Calculated properties

compound & space group & theory & result \\
\hline
Na$_{2}$Hg(HF$_{2}$)F$_{4}$ & Pnnm & HSE06 & calculated min. direct gap 3.31 eV; calculated energy gap including spin-orbit interaction 2.24 eV \\
SrCo2O4 & P21/m & HSE06 & calculated min. direct gap 2.71 eV; calculated energy gap including spin-orbit interaction 2.71 eV \\
RbAuI$_{2}$Br & C2/m & HSE06 & calculated min. direct gap 0.74 eV; calculated energy gap including spin-orbit interaction 0.60 eV; calculated minimum direct band gap with spin-orbit coupling 0.70 eV \\
Sc2GeTe4 & C2/m & HSE06 & calculated min. direct gap 1.24 eV; calculated energy gap including spin-orbit interaction 0.66 eV; calculated minimum direct band gap with spin-orbit coupling 1.03 eV \\
monoclinic cesium tetraiodocadmate & P2$_{1}$/m & HSE06 & calculated min. direct gap 3.77 eV; calculated energy gap including spin-orbit interaction 3.54 eV; calculated minimum direct band gap with spin-orbit coupling 3.54 eV \\
KNa$_{2}$BaFeTi$_{3}$Si$_{4}$O$_{18}$ & P1 & HSE06 & calculated min. direct gap 3.98 eV \\
C16H16Au2Cl4CuN10 & C2/m & HSE06 & calculated min. direct gap 4.01 eV; calculated energy gap including spin-orbit interaction 4.00 eV \\
CrTiO$_{4}$ & P2/c & r2SCAN+U & calculated min. direct gap 0.32 eV \\